Simulation summary

[r2SCAN] hexagonal HfRhGa (space group P-62m), dilute-limit Al incorporation (remark: it replaces Ga): ΔH_soln (at solute saturation) = 0.26 eV, volume difference relative to the pure host = 0.6 Å³ per solute atom
[r2SCAN+rVV10 with HSE06 band edges] monoclinic Cu₂SiTe₃ (space group Cc), Teᵢ (remark: further charges may be stable): E(0/2-) - E_VBM = 0.76 eV, E_CBM - E(0/2-) = 0.11 eV
[HSE06] Zn₀.₁₂₅Mg₀.₈₇₅GeP₂ (space group I-42d), random-alloy phase: Ec(k ≈ (0.14, 0, 1)) − E_VBM = 2.16 eV, Eg to the CB edge at the BZ-boundary k-point (0.5, 0.5, 0) = 2.40 eV
[r2SCAN] rhombohedral NaNbN₂ (space group R-3m), (10-11) surface, terminated by a half layer of Na, with N beneath: mean of the two principal surface stresses (tension positive) = -1.2 N/m
[HSE06] tetragonal Cu₂MgSnTe₄ (space group I-4), (103) surface, Te-terminated, with Cu beneath, from the bulk band edges: electron affinity χ = 4.9 eV
[r2SCAN+rVV10 with HSE06 band edges] rhombohedral CdInAsS (space group R3m), C_As, in the growth limit that most favours this defect: formation energy with the Fermi level at midgap = 2.63 eV
[r2SCAN] monoclinic Ga₄SnO₈ (space group C2/m), neutral V_Ga, 4i site at (0.46, 0, 0.29), Ga-rich conditions: unrelaxed defect formation energy = 10.53 eV, change in total magnetic moment = 1 Bohr magnetons
[r2SCAN+U] triclinic VOF₂ (space group P1), (010) surface, F-terminated, with F and V₂OF beneath, from the bulk band edges: electron affinity χ = 5.8 eV
[r2SCAN] tetragonal BiCu₃Se₄ (space group I-42m), (102) surface, Se-terminated, with BiCu₃Se₂ beneath: work function Φ = 5.1 eV
[r2SCAN with HSE06 band edges] Sr3InRhO6 (space group R-3c), Ce on Sr's site (remark: further charges may be stable): 0–0 transition energy for electron capture starting from charge state +2 = 2.00 eV, lattice relaxation energy for electron capture by the +2 charge state = 0.64 eV, average phonon energy for electron capture in charge state +2 = 46 meV, lower bound to the Huang-Rhys S factor for electron capture at a centre in charge state +2 = 13.8, classical barrier for nonradiative electron capture in the +2 charge state = 0.72 eV, peak photon energy emitted if electron capture by the +2 charge state is radiative = 1.36 eV
[r2SCAN] tetragonal Ba₃SiO₅ (space group I4/mcm), neutral V_Si, Si-rich growth conditions: change in total magnetic moment = 0.0 Bohr magnetons
[r2SCAN] cubic Ti₄Ni₂O (space group Fd-3m), (100) surface, Ti₂O₂-terminated, with 2 Ni beneath and, on the other side, terminated by 2 Ni, with Ti beneath: mean surface excess energy per unit area = 2.43 J/m2, mean direction-averaged surface stress (tensile positive) = 2.4 N/m
[r2SCAN with HSE06 band edges] orthorhombic Ba₂CaF₆ (space group Immm), Nd_Ca (remark: further charges may be stable): N_unpaired (excluding 4f, q = +1) = 0.00, N_unpaired (excluding 4f, q = 0) = 1
[r2SCAN] 4H-Ge, (10-11) surface, Ge-terminated, with Ge and Ge beneath, from the bulk band edges: electron affinity χ = 4.2 eV; vs expt.: Ge (diamond, Fd-3m): electron affinity = 4.13 eV (298 K)
[r2SCAN] Be0.75Zn0.25SiN2 (space group Pna21), random alloy: E_f = -1.3 eV atom⁻¹
[r2SCAN with HSE06 band edges] In2TeO6 (space group P321), Sn on In's site, site 3f at 0.71 0 0.5, in the growth that favours it most: formation energy with the Fermi level at midgap = -1.03 eV
[HSE06] trigonal CaAl₁₂Si₄O₂₇ (space group P-3), (11-22) surface, terminated by O (out of 3 O), with a half layer of O, 2 O (out of 3 O) and O beneath, from the bulk band edges: electron affinity χ = 1.4 eV
[r2SCAN with HSE06 band edges] triclinic Ba₃SrSb₂O₉ (space group P-1): p-type doping limit above the VBM = 1.43 eV
[r2SCAN with HSE06 band edges] rhombohedral CsSbF₆ (space group R-3), Ba_Cs, in the growth limit that most favours this defect: formation energy with the Fermi level at midgap = -1.03 eV
[HSE06] alpha-MgAgSb, C_Sb: E(0/-) - E_VBM = 0.00 eV, E_CBM - E(0/-) = 0.30 eV
[r2SCAN+rVV10 with HSE06 band edges] C6H2PO2F5 (space group P21), S on F's site, site 2a at 0.22 0.74 0.64: no-phonon line energy for hole trapping by the defect in charge state -1 = 2.83 eV, dFC (hole capture, initial charge state -1) = 0.35 eV, mean phonon energy of the q → q + 1 hole-capture transition with q = -1 = 112 meV, classical hole capture barrier (q = -1) = 4.43 eV, luminescence peak if a centre of charge -1 captures a hole radiatively = 2.48 eV, emission linewidth at 300 K for hole capture by the -1 charge state = 0.47 eV
[r2SCAN with HSE06 band edges] CdAl4As4Se (space group R3m), Cd vacancy (remark: further charges may be stable): 300 K emission peak width (FWHM) for capture of a CBM electron by the -1 charge state = 0.36 eV
[HSE06] parakeldyshite (Na₂ZrSi₂O₇) (space group P-1), (110) surface, O-terminated, with Na beneath, from the bulk band edges: ionization potential (IP) = 7.2 eV
[r2SCAN+rVV10] monoclinic Bi₂InS₄Cl (space group C2/m), (20-3) surface, S-terminated, with a half layer of Cl, S and Bi beneath: mean of the two principal surface stresses (tension positive) = 0.5 N/m
[HSE06] orthorhombic SrCu₃O₄ (space group Cmmm), (001) surface, terminated by a half layer of Sr, with Cu₃O₄ beneath, from the bulk band edges: ionization potential (IP) = 2.9 eV
[r2SCAN with HSE06 band edges] cotunnite-type CaH₂ (space group Pnma), Fe_Ca (remark: further charges may be stable): number of singly occupied orbitals in the +4 charge state = 0.00, number of singly occupied orbitals in the +2 charge state = 0.00, number of singly occupied orbitals in the +1 charge state = 1, number of singly occupied orbitals in the -1 charge state = 3
[DD-RSH-CAM] pseudobrookite-type MgTi₂O₅, V_O, site (0, 0.05, 0.11), multiplicity 8, Wyckoff letter f (remark: further charges may be stable): E(2+/+) - E_VBM = 4.06 eV, E_CBM - E(2+/+) = 1.87 eV, E(+/0) - E_VBM = 5.69 eV, E_CBM - E(+/0) = 0.24 eV
[r2SCAN+rVV10] tetragonal K₅AgO₂S (space group P4/mmm), self-trapped hole (STH): E_trap = 0.43 eV, energy level above the valence band maximum = 1.10 eV, lattice deformation energy = 0.67 eV, hopping barrier = 0.11 eV
[r2SCAN] monoclinic SrMg₁₁Ag (space group C2/m), (110) surface, Mg-terminated, with Mg₃Ag beneath: work function Φ = 3.7 eV
[HSE06] Cd₀.₁₂₅Zn₀.₈₇₅GeAs₂ (space group I-42d), random-alloy phase: calculated band-gap energy = 1.0 eV
[r2SCAN+rVV10 with HSE06 band edges] trigonal SrCa₂Se₃ (space group P-3m1), N_Se, crystallographic site 2d, x/a = 1/3, y/b = 2/3, z/c = 0.82: E(2+/0) - E_VBM = 0.38 eV, E_CBM - E(2+/0) = 2.59 eV, E(0/-) - E_VBM = 1.05 eV, E_CBM - E(0/-) = 1.92 eV
[r2SCAN+U] Sr2FeTaO6 (space group P21/c), (10-1) surface, ending in 2 O over O, from the bulk band edges: electron affinity χ = 3.8 eV